| formula | system | theory | remark | length of the shortest adsorbate-to-surface H-Sn bond [Å] | largest Δd(Ge-H) on adsorption [Å] |
|---|---|---|---|---|---|
| GeH4 on the clean rutile SnO2(110) surface | coverage 0.78 per nm², intact | r²SCAN+rVV10 | at best metastable, as a reacted form is lower in r2SCAN+rVV10 | 2.06 | 0.062 |